Relaxed structures from a DFT study of interstitial Zn at the As core of the Frank partial of vacancy type in GaAs (F-43m)

They can include metastable forms and reference structures, such as a clean host or a free molecule. Learned potentials proposed many of the starting structures, and made any amorphous part.

The defect in the dipole's cell (As308Ga308Zn, charge +2), relaxed in r2SCAN:
617
Lattice="21.3215 -21.2769 -1.8854 20.0624 21.2769 1.9412 0 0 16.0337" pbc="T T T"
As 23.967 -11.879 0.049
Ga 26.284 -11.045 0.026
As 26.287 -8.587 0.031
Ga 28.533 -7.62 0.003
As 33.067 -7.452 0.032
Ga 7.855 -6.645 0.049
Ga 35.272 -6.259 0.05
As 28.505 -5.21 0.019
Ga 24.008 -4.546 0.041
As 7.894 -4.178 0.048
Ga 30.552 -3.888 0.031
As 35.277 -3.734 0.049
Ga 3.351 -2.953 0.028
As 24.108 -2.112 0.039
Ga 29.541 -1.697 0.036
Ga 26.37 -1.221 0.021
As 3.502 -0.469 0.029
As 37.706 -0.356 0.047
As 19.103 -18.345 0.09
Ga 21.489 -17.583 0.092
As 21.581 -15.12 0.071
Ga 23.937 -14.342 0.057
Ga 16.948 -14.105 0.077
As 17 -11.638 0.071
Ga 19.348 -10.953 0.065
Ga 12.431 -10.393 0.068
As 19.377 -8.502 0.064
As 12.437 -7.932 0.074
Ga 21.7 -7.758 0.053
Ga 14.812 -7.384 0.057
As 21.706 -5.313 0.055
As 14.834 -4.948 0.052
Ga 17.188 -4.325 0.066
Ga 10.257 -3.648 0.118
Ga 37.636 -2.851 0.054
As 17.232 -1.905 0.076
Ga 19.555 -1.17 0.058
Ga 8.281 0.253 0.099
Ga 14.993 2.142 0.231
Ga 12.749 -0.585 0.258
As 10.354 -1.185 0.441
As 12.649 1.775 0.881
Ga 9.468 7.57 1.789
As 7.352 6.191 1.942
As 14.094 7.663 1.925
As 9.529 10.029 1.874
As 16.306 11.031 1.949
Ga 11.681 11.333 1.912
Ga 27.451 -14.287 2.036
As 27.469 -11.786 2.04
Ga 29.681 -10.625 2.012
As 29.755 -8.161 2.029
Ga 25.147 -7.773 2.037
Ga 31.886 -6.789 2.04
As 25.147 -5.321 2.041
Ga 27.404 -4.392 2.022
As 31.883 -4.269 2.037
As 4.482 -3.839 2.038
Ga 6.861 -3.163 2.042
Ga 34.055 -2.932 2.045
As 27.731 -1.96 2.026
Ga 22.998 -1.247 2.043
As 34.065 -0.307 2.038
Ga 38.95 0.453 2.046
Ga 31.879 0.991 2.028
As 22.996 1.181 2.043
Ga 25.303 1.956 2.028
As 4.951 2.822 2.015
As 32.157 3.475 2.02
Ga 7.361 3.618 2.026
Ga 34.543 4.028 2.023
As 25.307 4.365 2.02
As 18.545 4.53 2.045
Ga 27.654 4.931 2.017
Ga 20.833 5.31 2.025
As 34.652 6.516 2.012
As 27.726 7.367 2.002
As 20.847 7.747 1.991
Ga 30.109 7.867 2.006
Ga 23.162 8.486 1.994
Ga 16.34 8.591 1.962
As 30.123 10.327 1.999
As 23.184 10.927 1.98
Ga 25.524 11.607 1.987
Ga 18.612 11.872 1.963
As 25.554 14.052 1.98
As 18.635 14.326 1.953
Ga 20.974 15.109 1.964
As 21.043 17.567 1.956
As 22.668 -18.406 2.104
Ga 17.936 -17.494 2.092
As 25.111 -15.144 2.069
As 18.061 -15.015 2.079
Ga 20.422 -14.282 2.076
As 20.478 -11.819 2.067
As 13.544 -11.333 2.064
Ga 22.813 -11.05 2.054
Ga 15.901 -10.719 2.073
As 22.839 -8.592 2.053
As 15.919 -8.265 2.072
As 8.963 -7.568 2.058
Ga 18.271 -7.625 2.067
Ga 11.331 -7.013 2.09
As 18.291 -5.186 2.07
As 11.361 -4.558 2.128
Ga 20.609 -4.454 2.059
Ga 13.757 -4.129 2.083
As 20.687 -2.017 2.056
As 13.805 -1.735 2.146
Ga 16.153 -1.08 2.112
As 7.043 -0.64 2.076
Ga 4.734 0.325 2.052
As 16.279 1.317 2.107
Ga 18.539 2.1 2.069
Ga 14.001 5.269 2.129
As 11.576 4.751 2.537
As 12.756 1.507 3.394
As 10.85 6.886 3.662
Ga 12.896 8.284 3.907
As 12.89 10.718 3.924
As 15.145 14.253 3.942
As 17.499 17.6 3.947
As 19.968 20.878 3.941
Ga 26.269 -11.04 4.043
As 26.276 -8.581 4.047
Ga 28.507 -7.585 4.024
As 33.071 -7.464 4.042
As 28.49 -5.186 4.036
Ga 24.013 -4.548 4.047
Ga 30.55 -3.886 4.04
As 35.275 -3.735 4.047
Ga 3.333 -2.959 4.033
As 24.112 -2.114 4.047
Ga 29.539 -1.696 4.022
Ga 26.375 -1.226 4.041
As 3.45 -0.475 4.021
As 37.702 -0.355 4.048
Ga 1.127 0.4 4.006
As 30.539 0.497 4.038
Ga 35.358 0.514 4.033
As 26.408 1.155 4.04
Ga 15.051 2.116 4.037
As 8.552 2.612 4.042
As 35.616 3.044 4.03
Ga 3.736 3.657 3.997
As 28.74 4.122 4.041
As 21.921 4.456 4.037
Ga 31.13 4.478 4.036
Ga 24.228 5.197 4.039
Ga 17.438 5.352 4.047
As 31.211 6.939 4.016
Ga 33.579 7.48 4.016
As 24.273 7.627 3.999
As 17.44 7.784 3.987
Ga 26.614 8.28 3.985
Ga 19.736 8.591 3.997
As 26.639 10.713 3.985
As 19.746 11.037 3.974
Ga 29.015 11.251 4.001
Ga 15.13 11.777 3.951
Ga 22.071 11.8 3.982
As 22.111 14.254 3.972
Ga 24.462 14.968 3.985
Ga 17.464 15.132 3.954
Ga 19.867 18.402 3.955
As 19.098 -18.344 4.102
Ga 21.484 -17.581 4.106
As 21.575 -15.119 4.086
Ga 23.929 -14.34 4.074
Ga 16.947 -14.112 4.081
As 23.956 -11.876 4.064
As 17.001 -11.646 4.073
Ga 19.349 -10.956 4.072
Ga 12.446 -10.415 4.069
As 19.381 -8.506 4.068
As 12.462 -7.968 4.065
Ga 21.704 -7.761 4.058
Ga 14.826 -7.382 4.092
Ga 7.857 -6.633 4.058
Ga 35.272 -6.261 4.055
As 21.712 -5.315 4.059
As 14.855 -4.946 4.108
Ga 17.206 -4.333 4.087
As 7.898 -4.16 4.06
Ga 37.633 -2.85 4.06
As 17.289 -1.914 4.095
Ga 19.595 -1.166 4.069
Ga 12.713 -0.78 4.143
Ga 8.226 0.11 4.146
As 19.577 1.265 4.097
Ga 21.874 2.023 4.05
As 15.176 4.511 4.09
Ga 10.27 -3.648 4.182
Ga 11.026 3.095 4.249
As 10.35 -1.226 4.806
Ga 28.622 1.83 4.797
Ga 9.553 7.325 5.784
As 9.595 9.876 5.83
As 7.343 6.146 5.899
As 13.994 7.53 5.94
Ga 11.68 11.311 5.924
Ga 27.486 -14.309 6.042
As 27.484 -11.803 6.034
Ga 29.71 -10.67 5.953
As 29.768 -8.19 6.001
Ga 31.884 -6.786 6.038
Ga 27.4 -4.383 6.044
As 31.884 -4.265 6.044
As 4.463 -3.847 6.04
As 27.744 -1.956 6.044
As 34.129 -0.336 6.049
Ga 4.647 0.342 6.029
Ga 31.939 0.87 6.039
Ga 25.234 1.916 6.035
As 4.944 2.823 5.997
As 32.155 3.411 6.029
Ga 7.369 3.597 6.013
Ga 34.53 4.017 6.033
As 25.348 4.346 6.025
Ga 27.678 5.064 6.022
Ga 20.815 5.297 6.041
As 34.65 6.505 6.022
As 27.712 7.462 6.01
As 20.859 7.738 5.997
Ga 30.111 7.882 6.015
Ga 16.251 8.521 5.98
Ga 23.17 8.487 6
As 30.132 10.336 6.007
As 23.187 10.926 5.988
As 16.28 10.983 5.961
Ga 25.531 11.59 5.995
Ga 18.589 11.847 5.974
As 25.56 14.042 5.989
As 18.62 14.307 5.963
Ga 20.961 15.097 5.972
As 21.028 17.558 5.964
As 22.68 -18.405 6.111
Ga 17.933 -17.491 6.103
As 25.13 -15.146 6.072
As 18.057 -15.012 6.092
Ga 20.417 -14.279 6.088
As 20.473 -11.816 6.08
As 13.544 -11.339 6.079
Ga 22.807 -11.046 6.069
Ga 15.906 -10.743 6.081
As 22.834 -8.588 6.067
As 15.935 -8.299 6.079
Ga 25.142 -7.767 6.051
As 8.972 -7.571 6.061
Ga 18.28 -7.639 6.078
Ga 11.361 -7.099 6.078
As 25.144 -5.316 6.056
As 18.306 -5.205 6.082
As 11.415 -4.671 6.083
Ga 20.618 -4.465 6.068
Ga 13.751 -4.01 6.104
Ga 6.831 -3.166 6.062
Ga 34.071 -2.947 6.053
As 20.696 -2.032 6.072
As 13.863 -1.564 6.145
Ga 23.001 -1.257 6.056
Ga 16.216 -1.031 6.093
As 6.909 -0.637 6.08
Ga 38.936 0.453 6.059
As 22.957 1.169 6.051
As 16.069 1.371 6.139
Ga 18.401 2.111 6.082
As 18.514 4.538 6.071
Ga 13.898 5.081 6.074
As 12.106 3.442 6.382
As 10.379 -1.191 7.349
Ga 28.622 1.831 7.27
As 10.701 6.866 7.841
Ga 12.826 8.204 7.936
As 12.871 10.668 7.934
Ga 26.283 -11.045 8.043
As 26.286 -8.586 8.049
Ga 28.532 -7.619 8.02
As 33.066 -7.452 8.049
As 28.504 -5.21 8.037
As 7.912 -4.168 8.049
Ga 30.551 -3.889 8.049
Ga 10.28 -3.624 7.977
Ga 3.335 -2.955 8.04
Ga 26.372 -1.221 8.042
As 3.448 -0.47 8.036
Ga 8.315 0.205 7.956
Ga 1.127 0.401 8.023
As 30.537 0.497 8.038
As 26.408 1.159 8.032
As 8.581 2.822 8.04
As 35.615 3.044 8.04
Ga 3.758 3.656 8
As 28.738 4.126 8.01
As 21.929 4.454 8.039
Ga 31.13 4.477 8.018
Ga 24.233 5.196 8.012
As 31.212 6.937 8.017
Ga 33.579 7.477 8.025
As 24.271 7.626 8.01
As 17.449 7.784 7.981
Ga 26.613 8.277 8.03
Ga 19.743 8.589 7.99
As 26.639 10.71 8.01
As 19.747 11.034 7.979
Ga 29.013 11.249 8.009
Ga 15.108 11.76 7.956
Ga 22.071 11.797 7.988
As 15.136 14.245 7.95
As 22.106 14.25 7.978
Ga 24.455 14.962 7.986
Ga 17.456 15.128 7.962
As 17.492 17.598 7.955
Ga 19.86 18.402 7.964
As 19.957 20.879 7.956
As 19.103 -18.344 8.109
Ga 21.489 -17.582 8.11
As 21.58 -15.119 8.09
Ga 23.937 -14.342 8.077
Ga 16.948 -14.106 8.097
As 23.966 -11.878 8.068
As 17.001 -11.64 8.093
Ga 19.348 -10.954 8.086
Ga 12.439 -10.427 8.088
As 19.379 -8.504 8.088
As 12.459 -7.979 8.089
Ga 21.701 -7.759 8.074
Ga 14.827 -7.401 8.073
Ga 7.864 -6.637 8.06
Ga 35.271 -6.259 8.067
As 21.708 -5.313 8.078
As 14.862 -4.97 8.071
Ga 24.009 -4.546 8.061
Ga 17.208 -4.335 8.082
As 35.275 -3.734 8.066
Ga 37.634 -2.85 8.073
As 24.111 -2.112 8.064
As 17.286 -1.917 8.09
Ga 29.541 -1.697 8.053
Ga 19.593 -1.171 8.079
Ga 12.706 -0.59 8.109
As 37.703 -0.355 8.071
Ga 35.358 0.514 8.065
As 19.582 1.26 8.054
Ga 21.877 2.02 8.054
As 15.117 4.525 8.117
Ga 17.392 5.355 8.078
Ga 14.967 2.12 8.235
Ga 10.724 4.36 8.157
As 12.613 1.743 8.887
Ga 9.468 7.571 9.801
As 7.353 6.19 9.95
As 14.093 7.662 9.939
As 9.529 10.03 9.89
Ga 11.68 11.333 9.929
Ga 29.681 -10.626 10.029
As 29.755 -8.162 10.046
As 11.357 -4.558 10.028
Ga 27.404 -4.392 10.041
As 4.484 -3.838 10.041
Ga 6.864 -3.165 10.04
As 27.731 -1.961 10.048
As 13.797 -1.733 10.029
As 7.051 -0.642 9.973
Ga 4.74 0.326 10.003
Ga 31.879 0.99 10.047
Ga 25.302 1.954 10.045
As 4.954 2.823 10.019
As 32.157 3.475 10.038
Ga 7.365 3.619 10.02
Ga 34.543 4.027 10.044
As 25.306 4.363 10.036
Ga 27.653 4.928 10.034
Ga 20.833 5.31 10.04
As 34.652 6.514 10.035
As 27.724 7.363 10.018
As 20.847 7.747 10.008
Ga 30.107 7.862 10.022
Ga 23.162 8.486 10.01
Ga 16.339 8.59 9.978
As 30.124 10.32 10.015
As 23.186 10.928 9.996
As 16.305 11.029 9.965
Ga 25.526 11.609 10.002
Ga 18.61 11.87 9.979
As 25.56 14.055 9.992
As 18.631 14.323 9.97
Ga 20.969 15.106 9.979
As 21.03 17.564 9.971
As 22.678 -18.408 10.119
Ga 17.937 -17.494 10.112
As 25.116 -15.15 10.085
As 18.062 -15.015 10.1
Ga 20.423 -14.283 10.096
Ga 27.455 -14.292 10.05
As 20.478 -11.819 10.088
As 27.471 -11.79 10.056
As 13.543 -11.333 10.096
Ga 22.814 -11.051 10.074
Ga 15.9 -10.718 10.095
As 22.839 -8.593 10.074
As 15.919 -8.265 10.099
Ga 25.147 -7.774 10.056
As 8.961 -7.569 10.068
Ga 18.27 -7.624 10.091
Ga 11.329 -7.013 10.055
Ga 31.886 -6.789 10.057
As 25.148 -5.322 10.062
As 18.29 -5.186 10.099
Ga 20.608 -4.454 10.083
As 31.883 -4.27 10.055
Ga 13.753 -4.128 10.075
Ga 34.055 -2.932 10.063
As 20.686 -2.017 10.091
Ga 22.997 -1.247 10.07
Ga 16.147 -1.079 10.077
As 34.065 -0.306 10.058
Ga 38.95 0.453 10.072
As 22.995 1.18 10.061
As 16.276 1.318 10.108
Ga 18.537 2.1 10.077
As 18.545 4.529 10.06
Ga 13.998 5.268 10.142
As 11.573 4.752 10.549
As 12.79 1.535 11.4
As 10.849 6.886 11.676
As 10.333 -1.221 11.825
Ga 12.896 8.282 11.922
As 12.89 10.716 11.94
Ga 28.509 -7.586 12.042
Ga 10.248 -3.671 12.044
Ga 3.353 -2.955 12.045
Ga 29.539 -1.696 12.038
Ga 12.754 -0.778 12.011
As 3.512 -0.472 12.028
Ga 8.185 0.151 12.016
Ga 1.166 0.395 12.024
Ga 15.075 2.136 12.045
As 8.552 2.634 12.043
Ga 3.746 3.648 12.01
As 31.211 6.939 12.034
Ga 33.578 7.481 12.041
As 24.272 7.626 12.015
As 17.443 7.79 12.003
Ga 26.614 8.279 12.001
Ga 19.739 8.594 12.013
As 26.639 10.712 12
As 19.747 11.04 11.991
Ga 29.015 11.25 12.014
Ga 15.13 11.776 11.968
Ga 22.073 11.801 11.997
As 15.145 14.253 11.959
As 22.112 14.255 11.986
Ga 24.463 14.968 11.994
Ga 17.464 15.132 11.972
As 17.499 17.6 11.965
Ga 19.868 18.402 11.974
As 19.968 20.878 11.971
As 19.105 -18.345 12.119
Ga 21.492 -17.586 12.123
As 21.579 -15.123 12.103
Ga 23.934 -14.345 12.091
Ga 16.946 -14.11 12.101
As 23.959 -11.88 12.081
As 17 -11.643 12.095
Ga 19.348 -10.955 12.091
Ga 26.271 -11.044 12.06
Ga 12.437 -10.381 12.088
As 26.279 -8.584 12.064
As 19.378 -8.504 12.091
As 12.438 -7.92 12.079
Ga 21.703 -7.76 12.078
As 33.072 -7.465 12.058
Ga 14.81 -7.364 12.107
Ga 7.848 -6.643 12.07
Ga 35.274 -6.261 12.073
As 21.71 -5.315 12.082
As 28.492 -5.187 12.054
As 14.824 -4.923 12.126
Ga 24.012 -4.549 12.067
Ga 17.182 -4.321 12.104
As 7.879 -4.174 12.063
Ga 30.551 -3.886 12.058
As 35.277 -3.735 12.065
Ga 37.636 -2.85 12.079
As 24.109 -2.114 12.072
As 17.229 -1.9 12.108
Ga 19.553 -1.164 12.088
Ga 26.372 -1.226 12.062
As 37.705 -0.355 12.071
As 30.538 0.497 12.055
Ga 35.359 0.514 12.054
As 26.406 1.154 12.058
As 19.567 1.266 12.111
Ga 21.867 2.02 12.066
As 35.617 3.044 12.051
As 28.739 4.122 12.058
As 15.185 4.526 12.104
As 21.918 4.455 12.052
Ga 31.13 4.478 12.054
Ga 24.226 5.196 12.055
Ga 17.446 5.361 12.063
Ga 11.036 3.096 12.262
Ga 28.621 1.83 12.815
Ga 9.555 7.325 13.8
As 9.596 9.875 13.846
As 7.347 6.144 13.917
Ga 11.681 11.31 13.941
Ga 29.712 -10.671 13.97
As 29.77 -8.191 14.018
Ga 4.729 0.323 14.049
As 4.956 2.815 14.015
As 32.155 3.412 14.046
Ga 7.369 3.595 14.031
As 25.346 4.346 14.042
Ga 27.678 5.065 14.039
As 34.65 6.508 14.044
As 13.994 7.53 13.957
As 27.712 7.465 14.026
As 20.858 7.737 14.014
Ga 30.112 7.886 14.031
Ga 16.251 8.523 13.997
Ga 23.17 8.485 14.017
As 30.13 10.342 14.024
As 23.185 10.925 14.004
As 16.281 10.985 13.978
Ga 25.529 11.586 14.01
Ga 18.591 11.849 13.99
As 25.552 14.037 14.001
As 18.625 14.31 13.979
Ga 20.967 15.101 13.988
As 21.042 17.562 13.979
As 22.689 -18.408 14.13
Ga 17.935 -17.493 14.119
As 25.134 -15.151 14.09
As 18.059 -15.013 14.107
Ga 20.419 -14.281 14.103
Ga 27.489 -14.314 14.062
As 20.475 -11.817 14.096
As 27.486 -11.806 14.052
As 13.536 -11.317 14.095
Ga 22.809 -11.048 14.084
Ga 15.9 -10.731 14.097
As 22.836 -8.59 14.083
As 15.92 -8.284 14.095
Ga 25.144 -7.768 14.067
As 8.965 -7.561 14.078
Ga 18.269 -7.631 14.094
Ga 11.339 -7.014 14.095
Ga 31.885 -6.788 14.055
As 25.146 -5.317 14.072
As 18.287 -5.195 14.098
As 11.343 -4.557 14.1
Ga 20.605 -4.462 14.085
Ga 27.401 -4.384 14.06
As 31.885 -4.266 14.061
Ga 13.706 -3.982 14.121
As 4.483 -3.836 14.057
Ga 6.86 -3.16 14.079
Ga 34.072 -2.948 14.07
As 20.668 -2.028 14.088
As 27.746 -1.956 14.061
Ga 22.982 -1.257 14.072
Zn 10.399 -1.179 14.148
Ga 16.128 -1.025 14.111
As 7.043 -0.627 14.095
As 34.127 -0.337 14.066
Ga 38.953 0.452 14.075
Ga 31.938 0.87 14.056
As 22.951 1.17 14.067
Ga 25.23 1.916 14.051
Ga 18.396 2.108 14.099
Ga 34.529 4.018 14.052
As 18.514 4.536 14.087
Ga 13.906 5.079 14.093
Ga 20.815 5.295 14.058
As 13.735 -1.527 14.163
As 16.059 1.38 14.158
As 12.109 3.439 14.404
Ga 28.621 1.832 15.287
As 10.701 6.87 15.86
Ga 1.162 0.396 16.038
As 26.407 1.16 16.047
Ga 3.766 3.649 16.021
As 28.738 4.128 16.027
Ga 31.13 4.479 16.034
Ga 24.233 5.196 16.029
As 31.211 6.941 16.034
Ga 33.575 7.491 16.041
As 24.273 7.628 16.027
As 17.454 7.792 15.998
Ga 12.828 8.205 15.954
Ga 26.615 8.281 16.047
Ga 19.748 8.595 16.007
As 12.872 10.669 15.952
As 26.64 10.715 16.027
As 19.751 11.04 15.996
Ga 29.016 11.256 16.027
Ga 15.11 11.762 15.973
Ga 22.075 11.803 16.004
As 15.139 14.246 15.967
As 22.113 14.256 15.995
Ga 24.464 14.969 16.003
Ga 17.46 15.13 15.979
As 17.5 17.6 15.971
Ga 19.873 18.402 15.98
As 19.984 20.879 15.971
As 30.535 0.498 16.055
Ga 35.36 0.513 16.078
As 19.574 1.261 16.073
Ga 21.872 2.018 16.072
As 8.578 2.841 16.075
As 35.617 3.043 16.056
As 15.131 4.542 16.137
As 21.928 4.453 16.057
Ga 17.404 5.366 16.095
Ga 10.735 4.369 16.182
